DFT results

1. rhombohedral Y3MoO6 in R-3: LDA+U largest spin moment on one atom 2.326 μB
2. orthorhombic Pt3Ni in Pmmm, (110) slab, 8.8 Å slab: r2SCAN meta-GGA mean distance to the nearest neighbour 2.675 Å, distance between the film's outermost nuclei 6.736 Å, shortest distance between two atoms 2.645 Å
3. orthorhombic PdCrO4 in Cmmm: HSE06 hybrid DFT magnetic moment 0.33 μB/atom
4. orthorhombic ScNi5Ga7 in Imm2, Si_Ga center (next to 7 Ga, 6 Ni and 1 Sc), 14.3% Si doping: DFT-LDA (remark: doubtful: the average over energy may be far from the value at the Fermi level itself, and can even change the other way) density of states within about 0.4 eV of the Fermi level 0.468 states/eV per atom
5. orthorhombic Cs2Na4CuAgO4 in Cmmm: r2SCAN meta-GGA (remark: doubtful) hole mass (harmonic mean over directions) 3.101 m_e
6. tetragonal CsClF in I4/mmm, (110) slab, 12.0 Å slab: DFT-LDA computed band gap 3.15 eV
7. rhombohedral SrNi4O8 in R-3m: HSE06 hybrid DFT largest spin moment on one atom 1.723 μB
8. hexagonal ZrNb2N3 in P-6m2, neutral V_N center (site 2 of 3), supercell size: 48 atoms, reference: pure elements: DFT (PBEsol) formation energy 3.09 eV